First-principles data

When the vacancy-Sn pair (VGa–SnGa) in GaAs (charge state -1, total spin 1/2, approximate point group C1) is calculated with r2SCAN on HSE06 geometries (remark: probably depends on the cell's size; sensitive to the k-mesh), the total spin population on the As atoms is 0.86 electrons, the total spin population on the Ga atoms is 0.14 electrons and the total spin population on the Sn atoms is 0.00 electrons.
We ran HSE on the Mg-As pair (MgC–AsC) in cubic diamond (C) (spin-1/2 defect with charge 0 in a roughly C_3v configuration) and found that its total spin population on the As atoms is 0.25 electrons, its total spin population on the C atoms is 0.71 electrons and its total spin population on the Mg atoms is 0.04 electrons.